Calculated properties

Within r²SCAN+rVV10, Ga1 N2 Ni1 Ti4 (P-6m2, #187) (remark: doubtful: it includes the strain energy of another functional's geometry) is found to have a formation energy per atom of -1.24 eV atom⁻¹.